{"compound": "RbCdFe2Br8", "space_group": "C2/m", "method": "r2SCAN+U+rVV10", "Br 4p electron count per atom (filled states)": 5.6, "mean energy of the filled bromine 4p states measured from the Fermi level [eV]": -2.39}
{"compound": "barium zirconium sulfide", "space_group": "Cc", "method": "r2SCAN+rVV10", "distance between the nearest zirconium and sulfur atoms [Å]": 2.50, "distance between the nearest barium and sulfur atoms [Å]": 3.20}
{"compound": "RbAuCl2", "space_group": "P6_3/mmc", "method": "r2SCAN+rVV10 shifted to the HSE06 gap", "n_o(589 nm)": 1.54, "n (E ∥ c, λ = 589 nm)": 1.71}
{"compound": "SrLaSn6", "space_group": "P4/mmm", "method": "DFT-r2SCAN", "electronic density of states N(E_F) with SO coupling [per eV per atom]": 0.52}
{"compound": "Pu2TcH6", "space_group": "Fm-3m", "method": "DFT-r2SCAN", "abs(m_spin) on Pu (SOC) [Bohr magnetons]": 4.67, "total m_s (with SOC) [μB per formula unit]": 10.69}
{"compound": "SrNiZrS3", "space_group": "Cmcm", "method": "DFT-r2SCAN", "wavelength at the reflectance minimum [nm]": 390, "reflectivity at the dip wavelength [%]": 23}
{"compound": "A15 Nb3Sb", "method": "DFT-r2SCAN", "wavelength at the reflectance minimum [nm]": 610, "reflectivity at the dip wavelength [%]": 56}
{"compound": "CuPt2Te4", "space_group": "Cmmm", "method": "r2SCAN+rVV10", "average QTAIM atomic volume of Cu [Å³]": 17.1, "average QTAIM atomic volume of Pt [Å³]": 20.7, "average QTAIM atomic volume of Te [Å³]": 28.7}